First-principles data

SevenNet-0 (machine-learned potential) predicts that a WTi2(010) slab (#11) (11.2 Å slab) has a specific surface energy of 2.32 J/m².